Calculated properties

* Li4SrP2 (space group R-3m): Boltzmann equation in r2SCAN+rVV10 (remark: relaxed again to a volume 8% larger than its try's) fraction of the phonon thermal conductivity carried by interband tunneling at 300 K (r2SCAN BTE) 5.52 %, lattice thermal conductivity anisotropy ratio κ_max/κ_min at 300 K (BTE, r2SCAN) 1.48, κ_lat along the lowest-conductivity axis (T = 300 K, BTE, r²SCAN) 3.03 W/m-K, average phonon linewidth-to-frequency ratio at 300 K from the Boltzmann transport equation with r2SCAN 2.17 %, average lattice thermal conductivity at 300 K (r2SCAN+rVV10) 4 W/m-K